Within r²SCAN, PtY2As2 (space group P63mc, hexagonal) is found to have an Y-4d N(EF) per eV per Y atom of 0.24, a Pt-5d N(EF) per eV per Pt atom of 0.061, an As-4s N(EF) per eV per As atom of 0.004 and an As-4p N(EF) per eV per As atom of 0.053.
Nb2Zr3Ge3 (space group P63/mcm, hexagonal) was studied in r²SCAN, where its Zr-4d N(EF) per eV per Zr atom equals 0.75, its Nb-4d N(EF) per eV per Nb atom equals 0.89, its Ge-4s N(EF) per eV per Ge atom equals 0.014 and its Ge-4p N(EF) per eV per Ge atom equals 0.064.
CdBi2 (space group C2/m) was studied in r2SCAN+rVV10, where its Cd-4d N(EF) per eV per Cd atom equals 0.009, its Bi-6s N(EF) per eV per Bi atom equals 0.030 and its Bi-6p N(EF) per eV per Bi atom equals 0.55.
Within r²SCAN, RhNbB3 (space group Cmcm, orthorhombic) is found to have a Nb-4d N(EF) per eV per Nb atom of 0.50, a Rh-4d N(EF) per eV per Rh atom of 0.38 and a B-2p N(EF) per eV per B atom of 0.077.
Rh3Gd7 (space group P63mc, hexagonal) was studied in r²SCAN, where its Gd-5d N(EF) per eV per Gd atom equals 0.79, its Gd-4f N(EF) per eV per Gd atom equals 0.017 and its Rh-4d N(EF) per eV per Rh atom equals 0.27.
Within r²SCAN, Pd3Se2 (space group Cmcm, orthorhombic) is found to have a Pd-4d N(EF) per eV per Pd atom of 0.46 and a Se-4p N(EF) per eV per Se atom of 0.55.
Within r²SCAN, Ga2InPd8 (space group C2/m, monoclinic) is found to have a Pd-4d N(EF) per eV per Pd atom of 0.27, an In-5s N(EF) per eV per In atom of 0.077, an In-5p N(EF) per eV per In atom of 0.34, a Ga-4s N(EF) per eV per Ga atom of 0.097 and a Ga-4p N(EF) per eV per Ga atom of 0.32.
Pd2Ti3Zr (space group P4mm, tetragonal) was studied in r²SCAN, where its Zr-4d N(EF) per eV per Zr atom equals 0.69, its Ti-3d N(EF) per eV per Ti atom equals 0.78 and its Pd-4d N(EF) per eV per Pd atom equals 0.28.
Sr2LaCu6 (space group P6/mmm) was studied in r²SCAN, where its Sr-4d N(EF) per eV per Sr atom equals 0.62, its La-5d N(EF) per eV per La atom equals 1.40, its La-4f N(EF) per eV per La atom equals 0.13 and its Cu-3d N(EF) per eV per Cu atom equals 0.084.
Within r2SCAN+rVV10, Au3Se5 (space group P1, triclinic) is found to have an Au-5d N(EF) per eV per Au atom of 0.044 and a Se-4p N(EF) per eV per Se atom of 0.076.
Within r²SCAN, In2AgSr2 (space group Amm2, orthorhombic) is found to have a Sr-4d N(EF) per eV per Sr atom of 0.37, an Ag-4d N(EF) per eV per Ag atom of 0.038, an In-5s N(EF) per eV per In atom of 0.031 and an In-5p N(EF) per eV per In atom of 0.62.
ZrCo2Ni4 (space group I4/mmm) was studied in r²SCAN, where its Zr-4d N(EF) per eV per Zr atom equals 0.71, its Co-3d N(EF) per eV per Co atom equals 0.80 and its Ni-3d N(EF) per eV per Ni atom equals 0.76.
PtSr2Ge2 (space group C2/m, monoclinic) was studied in r²SCAN, where its Sr-4d N(EF) per eV per Sr atom equals 0.26, its Pt-5d N(EF) per eV per Pt atom equals 0.23, its Ge-4s N(EF) per eV per Ge atom equals 0.014 and its Ge-4p N(EF) per eV per Ge atom equals 0.46.
Within r²SCAN, CoTi4Ge (space group P4/mcc, tetragonal) is found to have a Ti-3d N(EF) per eV per Ti atom of 1.42, a Co-3d N(EF) per eV per Co atom of 0.89, a Ge-4s N(EF) per eV per Ge atom of 0.020 and a Ge-4p N(EF) per eV per Ge atom of 0.14.
Within r²SCAN, Pd5Y4Sr (space group P4/mmm, tetragonal) is found to have a Sr-4d N(EF) per eV per Sr atom of 0.62, an Y-4d N(EF) per eV per Y atom of 0.69 and a Pd-4d N(EF) per eV per Pd atom of 0.15.
Within r²SCAN, Cu2Ni4Fe (space group C2/m, monoclinic) is found to have a Fe-3d N(EF) per eV per Fe atom of 0.68, a Ni-3d N(EF) per eV per Ni atom of 1.00 and a Cu-3d N(EF) per eV per Cu atom of 0.21.